Task: estimate the r²SCAN+rVV10 result for a surface Al atom (bonded to 3 O, and to O of the adsorbate; 0.5 Å above the adsorbate-free surface's top heavy atom) beside reacted EtCOOH (split into C3H5O2 (on Al) and H (on O)) on pristine (0001) facet of α-phase Al2O3 (surface coverage 0.73 nm⁻²) (remark: other products may be lower).
Answer: shortest bond length Al-O 1.71 Å, longest bond length Al-O 1.83 Å and bond length Al-O (to the adsorbate) 1.79 Å

Q: What does r²SCAN+rVV10 give for an Al atom (in C9H23Al2O2; bonded to 2 O and 2 C) of the adsorbed product of the step O-SiMe3* + [AlMe2(OiPr)]2 → O-Al2Me3(OiPr)2* + SiMe4 (earlier: SiMe3(NMe2) binds at O-H and loses NMe2 as HNMe2) on silanol-terminated SiO2 (α-cristobalite, (101) face) with 4.9 single ≡Si–OH sites per nm² (surface coverage 0.61 nm⁻²) (remark: the product may have lower forms)?
A: The shortest bond length Al-O is 1.85 Å, the longest bond length Al-O is 1.86 Å, the shortest bond length Al-C is 1.95 Å, the longest bond length Al-C is 1.96 Å and the height above the adsorbate-free surface's top heavy atom is 2.7 Å.